{"formula": "Br-terminated Si(001)-(2×1)", "case": "neutral In atom on Si's site, 2.36 nm² surface cell", "xc": "rev-vdW-DF2//r2SCAN+rVV10", "remark": "r2SCAN+rVV10 missed its lab check", "segregation energy from the ninth atomic layer to the top atomic layer (negative if favourable) [eV]": -0.72, "segregation energy from the ninth atomic layer to the second atomic layer (negative if favourable) [eV]": -0.22, "segregation energy from the ninth atomic layer to the third atomic layer (between the dimer rows) (negative if favourable) [eV]": -0.31, "segregation energy from the ninth atomic layer to the third atomic layer (under a dimer row) (negative if favourable) [eV]": 0.04, "segregation energy from the ninth atomic layer to the fourth atomic layer (between the dimer rows) (negative if favourable) [eV]": -0.26, "segregation energy from the ninth atomic layer to the fourth atomic layer (under a dimer row) (negative if favourable) [eV]": 0.12}
{"formula": "H-terminated Si(001)-(2×1)", "case": "neutral Ga atom on Si's site, 2.36 nm² supercell", "xc": "RPBE//r2SCAN+rVV10", "remark": "r2SCAN+rVV10 missed its lab check; a state is metallic, and so sensitive to the k-mesh", "segregation energy from the ninth atomic layer to the top atomic layer (negative if favourable) [eV]": 0.03, "segregation energy from the ninth atomic layer to the second atomic layer (negative if favourable) [eV]": 0.03, "segregation energy from the ninth atomic layer to the third atomic layer (between the dimer rows) (negative if favourable) [eV]": -0.19, "segregation energy from the ninth atomic layer to the third atomic layer (under a dimer row) (negative if favourable) [eV]": 0.18, "segregation energy from the ninth atomic layer to the fourth atomic layer (between the dimer rows) (negative if favourable) [eV]": -0.09, "segregation energy from the ninth atomic layer to the fourth atomic layer (under a dimer row) (negative if favourable) [eV]": 0.16}